First-principles data

When cubic Sn$_2$K$_2$O$_3$ is calculated with r²SCAN+rVV10, the density ρ is 4.26 g/cm^3, the formation energy ΔE$_{cp}$ relative to the most competing phases is -50 meV per atom and the cohesive energy (E$_{coh}$) is 4.11 eV atom⁻¹. Experimentally, Sn2K2O3 (rhombohedral, R-3m) has a density of 3.98 g/cm³.
When sodium thallium molybdenum fluoride (NaTl$_2$MoF$_6$) (space group Fm-3m) is calculated with HSE, the calculated smallest valence-to-conduction band separation at the same k-point is 2.90 eV.